DFT results

crystal; space group; functional; m_e* [mₑ]
YScC3N6; Cm; OFR2; 0.88
ordered Zn1.5Hg0.5V2O7; C2; GGA-PBEsol; 2.39